Simulation summary

| crystal | case | functional | remark | anharmonic wavenumber (Morse estimate) [cm-1] |
|---|---|---|---|---|
| hydroxylated (101) face of α-cristobalite SiO2 with 4.9 OH nm⁻² present as single silanols | band of the O-H stretch of weakly hydrogen-bonded OH bonded to Si (the lower in wavenumber of 2 such; one mode per cell) at the reacting site after the step Hf-O-H* + ZrCl4 → Hf-O-ZrCl3* + HCl (earlier: HfCl4 binds at O-H and loses Cl as HCl, then H2O replaces the grafted group's Cl with OH, releasing HCl (three times)), 1.6 nm² cell | r2SCAN+rVV10 | such values missed their lab check in r2SCAN+rVV10; the product may have lower forms; rough for a hydrogen-bonded group | 3424 |